Calculated properties

Formula, Symmetry, Case, Method, Remark, Result
Ti, "P6_3/mmc, no. 194", substitutional Pb solute on the Ti site at the (0001) deformation fault (I2), r²SCAN, this method probably overstates the magnetism, nearest-neighbour distance of Pb at the site closest to the fault plane 2.961 angstrom; shortest bond length of Pb in the bulk-like region away from the fault 2.944 angstrom; relaxation volume far from the fault 5.9 Å³
4H-SiC, P63mc, "C on Si's site next to F on C's site, on the hexagonal site of Si and the quasi-cubic site of C, and after taking an electron on the hexagonal site of C and the hexagonal site of Si, net spin 1 μB at charge -2 and 0 μB at charge -3, in a metastable form at charge -3", DD-r2SCAN + one-dimensional multiphonon theory with HSE06 coupling, "one charge is never the lowest (negative U); depends on where the coupling is taken; such values missed their lab check badly, and real capture can be far faster", "electron capture cross-section σ_n at 300 K via direct multiphonon emission, defect charge q = -2 before capture 2.1e-20 cm²"
Zn_Hf point defect close to the interface of amorphous HfO2 on amorphous In3GaZn2O8, -, "within a-HfO2, 2.0 Å beyond interface 1, first shell of 8 O", HISS, one site in one model; a metastable level in HSE06; includes a wider rearrangement of the stack; involves a charge at which the stack's own anions bond to each other; not converged with the cell's size; the same calculation in HSE06 missed its lab check, "E(0/-1) − E_V, with E_V of amorphous In3GaZn2O8 2.23 eV"
gaseous RhCl3, -, name: rhodium trichloride, binary-encounter-Bethe (BEB) theory on G0W0 levels//ωB97X-D3(BJ), not checked against measurements; a ground state's spin is unsure, total electron-impact ionization cross section at the peak 15.8 Å²; peak position of the electron-impact ionization cross section 72 eV
reaction RuCp2* + H* → Ru(Cp)* + CpH* on Al-terminated RuAl(100) precovered with 16.1 H per nm², -, surface cell area 1.61 nm², rev-vdW-DF2, this method missed its lab check on clean surfaces' barriers; the clean surface's value is doubtful; DFT didn't follow the whole path; it binds differently on the clean surface; the clean surface's cell may differ in width, "transition-state energy relative to that on the clean surface, both referenced to the gas phase -1.36 eV"
"indium zinc oxide (amorphous, 2 In per 1 Zn)", -, "In atom (with a share of the trapped electrons; neighbours O at 2.02, 2.06, 2.13 and 2.14 Å; nearest metal In at 3.05 Å; 3.73 Å from the defect) at an O vacancy (charge 0; the missing O was bonded to 3 In and 1 Zn; nearest metals In at 1.6 Å, Zn at 1.8 Å, In at 2.0 Å, In at 2.9 Å and In at 3.7 Å)", LAK ΔSCF on r2SCAN geometries, not checked against measurements; a learned potential made the glass; includes a lasting rearrangement of the glass, In 3d core-level shift (CLS) from the mean In binding energy in the pristine film 0.21 eV
Ni diffusion in bulk fcc Rh, -, -, RPBE, the same calculation in r2SCAN missed its lab check, "diffusion activation energy Q, including any defect formation 3.19 eV"
outward diffusion of O at the Al-terminated γ-TiAl(110) surface, -, "indices of the four-atom cell, the most weakly bound atom of an adsorbed layer of 10.2 O atoms/nm² (7 per cell), with the others left on the surface, from its most stable site 2.15 to 5 Å deep to that up to 2.15 Å deep", rev-vdW-DF2 + harmonic transition-state theory, not checked against measurements, log₁₀(k/s⁻¹) at 200 °C 2.8; log₁₀(k/s⁻¹) at 300 °C 4.6; log₁₀(k/s⁻¹) at 400 °C 5.9
O vacancy with 2 Al occupying the place of 2 neighboring Hf in the interfacial region of amorphous HfO2 on amorphous InGaZnO4, -, 0.0 Å into the a-HfO2 from interface 1, HSE, one site in one model; the defect moves or rebonds away from this site; includes a wider rearrangement of the stack; involves a charge at which the stack's own anions bond to each other; an unsure charge correction; this method missed its lab check, "E(+2/0) − E_V, with E_V of amorphous InGaZnO4 1.12 eV"
TiSi2, Fddd, "free-standing 0.87 nm thick (111) film, with a the shortest axis and c the longest, 14 atomic layers, both faces Si-terminated and cut 0.28 Å above the next Si layer, with 4.4 F atoms/nm² adsorbed in an ordered layer on the top face, 300 K, current along [10-1]", r²SCAN, not checked against measurements, Sharvin conductance per unit width with E_F shifted by -0.2 eV 3.91 G₀/nm; Sharvin conductance per unit width with E_F shifted by -0.1 eV 3.91 G₀/nm; Sharvin conductance per unit width with E_F shifted by +0.1 eV 3.78 G₀/nm; Sharvin conductance per unit width with E_F shifted by +0.2 eV 3.46 G₀/nm
gas-phase EtCp protonolysis (EtCp)Rh(CO)2 + N2H4 → Rh(NH2NH)(CO)2 + EtCpH, -, EtCpH: 1-ethylcyclopentadiene, ωB97M-V//ωB97X-D3(BJ), this method missed its lab check on transition metals' reaction enthalpies, ΔH_rxn at 298 K 95.2 kJ mol⁻¹; molar Gibbs energy change on reaction at 100 °C and a pressure of 1 bar 88.1 kJ mol⁻¹; molar Gibbs energy change on reaction at 200 °C and a pressure of 1 bar 85.8 kJ mol⁻¹; molar Gibbs energy change on reaction at 300 °C and a pressure of 1 bar 83.5 kJ mol⁻¹; molar Gibbs energy change on reaction at 400 °C and a pressure of 1 bar 81.0 kJ mol⁻¹
cubic Sc2O3, Ia-3, "Mg on Sc's site next to a vacancy of O, in its lowest form at each charge", DD-r2SCAN, not checked against measurements, "algebraically smallest eigenvalue of P_ij, the elastic dipole tensor, in the +1 charge state with E_F at the valence-band edge (positive if the crystal expands) -3.1 eV; middle of the three eigenvalues of the elastic dipole P, charge state q = +1, Fermi level pinned at the VBM, P > 0 for expansion -0.4 eV; highest elastic dipole principal value for the defect with charge +1, Fermi level at the top of the valence band (expansion positive) 2.0 eV"
bare zinc-blende ZnS(110), -, "surface Zn atom (bonded to 3 S, and to N of the adsorbate; level with the adsorbate-free surface's top heavy atom) beside intact adsorbed SiMe3(NMe2), adsorption density 0.82 nm⁻²", PBEsol ΔSCF on r2SCAN+rVV10 geometries, "its lab check passed, but had no case like this; its calibration, in a metal, may not carry over", "Zn 2p3/2 BE (vs. E_vac of the adsorbate-free surface, one-point calibration to experiment) 1026.98 eV"
"hydroxylated monoclinic HfO2(001), with 7.6 bridging OH per nm²", -, "C atom (bonded to 3 H and C; 4.4 Å above the adsorbate-free surface's top heavy atom) of intact adsorbed acetylacetone (enol), coverage 0.95 per nm²", r2SCAN ΔSCF on r2SCAN+rVV10 geometries, "not checked against measurements; at best metastable, as a reacted form is lower", "C 1s chemical shift ΔE_b against C with 3 H and one C as neighbours (the heavy one at 1.49 Å) in acetylacetone vapour -0.27 eV; initial-state part of the C 1s shift (relative to C bonded to 3 H and C in gaseous Hacac, 1.49 Å from its heavy neighbour) 0.61 eV; final-state (screening) part of the C 1s shift (relative to C bonded to 3 H and C in gaseous Hacac, 1.49 Å from its heavy neighbour) -0.88 eV"
cubic Y2O3, "Ia-3, no. 206", "nitrogen-on-oxygen substitution next to a silicon-on-yttrium substitution (N_O–Si_Y), charge state 0, at the Y site coordinated by 6 O at 2.25–2.33 Å", r²SCAN, -, average Bader charge of 2 O atoms 2.2 Å from the defect center -1.59 e; Bader charge on a single O atom at 2.3 Å from the defect centre -1.59 e; average Bader charge of 2 O atoms 2.9 Å from the defect center -1.42 e; average Bader charge of 2 Y atoms 3.0 Å from the defect center 2.18 e; Bader charge on a single Y atom at 3.1 Å from the defect centre 2.18 e; Bader charge on a single Y atom at 3.6 Å from the defect centre 2.19 e
clean Pt(111), -, "ordered monolayer of the amine C8H19N (R-NH2 → RNH2*, R = octyl)", BEEF-vdW on rev-vdW-DF2 geometries, this kind of calculation missed its lab check, "energetically most favorable coverage on a per-molecule basis (out of 3.75, 4.28 and 5) 3.75 molecules/nm²"